According to rev-vdW-DF2, an ordered monolayer of the carboxylic acid C7H5F9O2 (R-COOH → RCOO* + ½ H2, R = 1H,1H,2H,2H-perfluorohexyl) on clean Ta(110) (areal density 3.72 nm⁻², 2-molecule supercell) (remark: this kind of calculation missed its lab check; such changes were mostly too negative; a carboxylate has bent over, and binds through its carbon too) has a ΔWF upon coating of 0.62 eV.

At the r2SCAN+rVV10 on rev-vdW-DF2 geometries level, an ordered monolayer of the thiol C12H26S (R-SH → RS* + ½ H2, R = dodecyl) on clean Cu(110) (areal density 3.72 nm⁻², 1-molecule supercell) (remark: this kind of calculation missed its lab check; without the metal adatoms that real thiolates bind; such changes were mostly too negative; a thicker slab binds a little more weakly) shows a ΔWF upon coating of -0.76 eV.

According to rev-vdW-DF2, an ordered monolayer of the carboxylic acid C9H18O2 (R-COOH → RCOO* + ½ H2, R = octyl) on bare NiAl(110) (3.46 molecules per nm², 2 per cell) (remark: this kind of calculation missed its lab check; such changes were mostly too negative) has a ΔWF upon coating of -1.59 eV.

At the r2SCAN+rVV10 on rev-vdW-DF2 geometries level, an ordered monolayer of the phosphonic acid C18H39O3P (R-PO(OH)2 → RPO3H* + ½ H2, R = octadecyl) on clean Ru(0001) (areal density 3.97 nm⁻², 1-molecule supercell) (remark: this kind of calculation missed its lab check; such changes were mostly too negative) shows a ΔWF upon coating of -2.54 eV.

According to optB88-vdW on rev-vdW-DF2 geometries, an ordered monolayer of the amine C18H39N (R-NH2 → RNH2*, R = octadecyl) on clean (100) facet of MgO (areal density 3.25 nm⁻², 2-molecule supercell) (remark: this kind of calculation missed its lab check; such changes were mostly too negative) has a Φ_coated − Φ_uncoated (step in E_vac at zero band bending) of -1.28 eV.

According to rev-vdW-DF2, an ordered monolayer of the carboxylic acid C8H8O2 (R-COOH → RCOO* + H*, R = benzyl, H* on a surface anion) on clean (10-10) facet of GaN (areal density 3.04 nm⁻², 1-molecule supercell) (remark: this kind of calculation missed its lab check; such changes were mostly too negative) has a Φ_coated − Φ_uncoated (step in E_vac at zero band bending) of -1.18 eV.

According to r2SCAN+rVV10 on rev-vdW-DF2 geometries, an ordered monolayer of the phosphonic acid C18H39O3P (R-PO(OH)2 → RPO3H* + ½ H2, R = octadecyl) on clean W(110) (areal density 3.54 nm⁻², 1-molecule supercell) (remark: this kind of calculation missed its lab check; such changes were mostly too negative) has a ΔWF upon coating of -2.28 eV.

At the optB88-vdW on rev-vdW-DF2 geometries level, an ordered monolayer of the sulfonic acid C10H5F17O3S (R-SO3H → RSO3* + H*, R = 1H,1H,2H,2H-perfluorodecyl, H* on a surface anion) on pristine (-111) facet of monoclinic-phase ZrO2 (areal density 3.38 nm⁻², 3-molecule supercell) (remark: this kind of calculation missed its lab check; such changes were mostly too negative) shows a Φ_coated − Φ_uncoated (step in E_vac at zero band bending) of 0.67 eV.

According to BEEF-vdW on rev-vdW-DF2 geometries, an ordered monolayer of the phosphonic acid C11H23O3P (R-PO(OH)2 → RPO3H* + H*, R = undec-10-enyl, H* on a surface anion) on adsorbate-free anatase TiO2(101) (areal density 2.58 nm⁻², 1-molecule supercell) (remark: this kind of calculation missed its lab check; such changes were mostly too negative) has a Φ_coated − Φ_uncoated (step in E_vac at zero band bending) of -1.20 eV.

According to BEEF-vdW on rev-vdW-DF2 geometries, an ordered monolayer of the alkyne C12H5F17 (R-C≡CH → RCC* + ½ H2, R = 1H,1H,2H,2H-perfluorodecyl) on bare Rh(111) (2.68 molecules per nm², 1 per cell) (remark: this kind of calculation missed its lab check; such changes were mostly too negative) has a ΔWF upon coating of -0.02 eV.

According to r2SCAN+rVV10 on rev-vdW-DF2 geometries, an ordered monolayer of the amine C4H11N (R-NH2 → RNH2*, R = butyl) on clean Ni(111) (areal density 4.81 nm⁻², 1-molecule supercell) (remark: this kind of calculation missed its lab check; such changes were mostly too negative) has a ΔWF upon coating of -3.06 eV.

At the r2SCAN+rVV10 on rev-vdW-DF2 geometries level, an ordered monolayer of the phosphonic acid C8H19O3P (R-PO(OH)2 → RPO3H* + H*, R = octyl, H* on a surface anion) on bare β-Ga2O3(010) (areal density 4.37 nm⁻², 3-molecule supercell) (remark: this kind of calculation missed its lab check; such changes were mostly too negative; protons moved, so the layer isn't quite the equation's product) shows a Φ_coated − Φ_uncoated (step in E_vac at zero band bending) of -1.10 eV.

According to optB88-vdW on rev-vdW-DF2 geometries, an ordered monolayer of the phosphonic acid C11H25O4P (R-PO(OH)2 → RPO3H* + ½ H2, R = 11-hydroxyundecyl) on clean Pt(111) (areal density 3.75 nm⁻², 1-molecule supercell) (remark: this kind of calculation missed its lab check; such changes were mostly too negative; noisy by about 0.05 eV) has a ΔWF upon coating of -1.30 eV.

According to BEEF-vdW on rev-vdW-DF2 geometries, an ordered monolayer of the phosphonic acid C10H6F17O3P (R-PO(OH)2 → RPO3H* + H*, R = 1H,1H,2H,2H-perfluorodecyl, H* on a surface anion) on bare rutile SnO2(110) (areal density 3.11 nm⁻², 2-molecule supercell) (remark: this kind of calculation missed its lab check; sensitive to the slab's thickness; such changes were mostly too negative; a proton has passed between the heads, so the equation gives their average form) has a Φ_coated − Φ_uncoated (step in E_vac at zero band bending) of -0.10 eV.

According to rev-vdW-DF2, an ordered monolayer of the amine C12H27N (R-NH2 → RNH2*, R = dodecyl) on clean Nb(110) (areal density 4.34 nm⁻², 1-molecule supercell) (remark: this kind of calculation missed its lab check; such changes were mostly too negative) has a ΔWF upon coating of -2.61 eV.

At the r2SCAN+rVV10 on rev-vdW-DF2 geometries level, an ordered monolayer of the alkyne C12H5F17 (C-H* + R-C≡CH → C-CH=CHR*, R = 1H,1H,2H,2H-perfluorodecyl) on diamond(111) with complete H termination of the top C atoms, one H each (areal density 2.61 nm⁻², 1-molecule supercell) (remark: this kind of calculation missed its lab check; such changes were mostly too negative) shows a Φ_coated − Φ_uncoated (step in E_vac at zero band bending) of 0.21 eV.

At the rev-vdW-DF2 level, an ordered monolayer of the carboxylic acid C19H38O2 (R-COOH → RCOO* + H*, R = octadecyl, H* on a surface anion) on bare wurtzite ZnO(10-10) (2.98 molecules per nm², 1 per cell) (remark: this kind of calculation missed its lab check; such changes were mostly too negative) shows a Φ_coated − Φ_uncoated (step in E_vac at zero band bending) of -0.77 eV.

According to rev-vdW-DF2, an ordered monolayer of the aminosilane C16H37NSi (O-H* + R-SiMe2(NMe2) → O-SiMe2R* + HNMe2, R = dodecyl) on 4H-SiC(0001), with one OH on each top Si atom (2.44 molecules per nm², 1 per cell) (remark: this kind of calculation missed its lab check; on the hexagonally stacked one of this polytype's two terraces; such changes were mostly too negative; the uncoated slab has two close forms, which differ in work function) has a Φ_coated − Φ_uncoated (step in E_vac at zero band bending) of -0.19 eV.

According to optB88-vdW on rev-vdW-DF2 geometries, an ordered monolayer of the aminosilane C15H33NSi (O-H* + R-SiMe2(NMe2) → O-SiMe2R* + HNMe2, R = undec-10-enyl) on (0001) face of beta-Si3N4 covered with 6.0 OH and 6.0 NH per nm² (areal density 2 nm⁻², 1-molecule supercell) (remark: this kind of calculation missed its lab check; such changes were mostly too negative) has a Φ_coated − Φ_uncoated (step in E_vac at zero band bending) of -0.99 eV.

According to BEEF-vdW on rev-vdW-DF2 geometries, an ordered monolayer of the carboxylic acid C19H38O2 (R-COOH → RCOO* + ½ H2, R = octadecyl) on clean Re(0001) (areal density 4.36 nm⁻², 2-molecule supercell) (remark: this kind of calculation missed its lab check; such changes were mostly too negative) has a ΔWF upon coating of -1.55 eV.

At the r2SCAN+rVV10 on rev-vdW-DF2 geometries level, an ordered monolayer of the amine C12H27N (R-NH2 → RNH2*, R = dodecyl) on pristine (1-102) face of the α polymorph of Al2O3 (areal density 4.11 nm⁻², 1-molecule supercell) (remark: this kind of calculation missed its lab check; such changes were mostly too negative) shows a Φ_coated − Φ_uncoated (step in E_vac at zero band bending) of -2.18 eV.

At the rev-vdW-DF2 level, an ordered monolayer of the alcohol C4H10O (R-OH → RO* + ½ H2, R = butyl) on clean Al(111) (areal density 4.84 nm⁻², 1-molecule supercell) (remark: this kind of calculation missed its lab check; such changes were mostly too negative; a thicker slab binds a little more weakly) shows a ΔWF upon coating of -1.65 eV.

According to BEEF-vdW on rev-vdW-DF2 geometries, an ordered monolayer of the thiol C11H24OS (R-SH → RS* + ½ H2, R = 11-hydroxyundecyl) on clean Ag(111) (areal density 4.63 nm⁻², 1-molecule supercell) (remark: this kind of calculation missed its lab check; without the metal adatoms that real thiolates bind; such changes were mostly too negative) has a ΔWF upon coating of 0.01 eV.

According to r2SCAN+rVV10 on rev-vdW-DF2 geometries, an ordered monolayer of the alkyne C20H38 (Ge-H* + R-C≡CH → Ge-CH=CHR*, R = octadecyl) on (111)-oriented germanium passivated with one hydrogen atom on each topmost atom (areal density 4.81 nm⁻², 2-molecule supercell) (remark: this kind of calculation missed its lab check; such changes were mostly too negative) has a Φ_coated − Φ_uncoated (step in E_vac at zero band bending) of -1.11 eV.

According to rev-vdW-DF2, an ordered monolayer of the phosphonic acid C7H9O3P (R-PO(OH)2 → RPO3H* + H*, R = benzyl, H* on a surface anion) on pristine (001) facet of monoclinic-phase HfO2 (areal density 2.53 nm⁻², 2-molecule supercell) (remark: this kind of calculation missed its lab check; such changes were mostly too negative; the surface may rebuild to a lower form; protons moved, so the layer isn't quite the equation's product; includes a rearrangement of the surface) has a Φ_coated − Φ_uncoated (step in E_vac at zero band bending) of -1.85 eV.

At the r2SCAN+rVV10 on rev-vdW-DF2 geometries level, an ordered monolayer of the silanetriol C6H3F5O3Si (O-H* + R-Si(OH)3 → O-Si(OH)2R* + H2O, R = pentafluorophenyl) on α-quartz SiO2(0001) slab with a geminal hydroxyl coverage of 9.7 OH/nm² (areal density 3.25 nm⁻², 2-molecule supercell) (remark: this kind of calculation missed its lab check; such changes were mostly too negative; the silanes aren't cross-linked; includes a rearrangement of the surface) shows a Φ_coated − Φ_uncoated (step in E_vac at zero band bending) of 0.31 eV.

At the optB88-vdW on rev-vdW-DF2 geometries level, an ordered monolayer of the phosphonic acid C11H26NO3P (R-PO(OH)2 → RPO3H* + H*, R = 11-aminoundecyl, H* on a surface anion) on pristine (001) facet of monoclinic-phase WO3 (areal density 1.84 nm⁻², 1-molecule supercell) (remark: this kind of calculation missed its lab check; such changes were mostly too negative; protons moved, so the layer isn't quite the equation's product) shows a Φ_coated − Φ_uncoated (step in E_vac at zero band bending) of -1.12 eV.

At the optB88-vdW on rev-vdW-DF2 geometries level, an ordered monolayer of the thiol C12H26S (R-SH → RS* + ½ H2, R = dodecyl) on bare (0001) surface of θ-TaN ending in an Ta layer (areal density 4.48 nm⁻², 1-molecule supercell) (remark: this kind of calculation missed its lab check; such changes were mostly too negative; noisy by about 0.05 eV) shows a ΔWF upon coating of -1.96 eV.

At the BEEF-vdW on rev-vdW-DF2 geometries level, an ordered monolayer of the amine C6H7N (R-NH2 → RNH2*, R = phenyl) on clean Ir(111) (areal density 3.93 nm⁻², 2-molecule supercell) (remark: this kind of calculation missed its lab check; such changes were mostly too negative) shows a ΔWF upon coating of -2.56 eV.

At the optB88-vdW on rev-vdW-DF2 geometries level, an ordered monolayer of the phosphonic acid C12H11O3P (R-PO(OH)2 → RPO3H* + ½ H2, R = biphenyl-4-yl) on bare RuAl(110) (3.99 molecules per nm², 2 per cell) (remark: this kind of calculation missed its lab check; r2SCAN+rVV10's magnetism here may be an artefact; such changes were mostly too negative; noisy by about 0.05 eV) shows a ΔWF upon coating of -2.21 eV.

At the rev-vdW-DF2 level, an ordered monolayer of the carboxylic acid C7HF5O2 (R-COOH → RCOO* + ½ H2, R = pentafluorophenyl) on clean Co(0001) (areal density 2.72 nm⁻², 1-molecule supercell) (remark: this kind of calculation missed its lab check; such changes were mostly too negative) shows a ΔWF upon coating of -0.02 eV.

According to r2SCAN+rVV10 on rev-vdW-DF2 geometries, an ordered monolayer of the amine C4H11N (R-NH2 → RNH2*, R = butyl) on clean (100) facet of TiC (areal density 3.57 nm⁻², 1-molecule supercell) (remark: this kind of calculation missed its lab check; such changes were mostly too negative) has a ΔWF upon coating of -2.01 eV.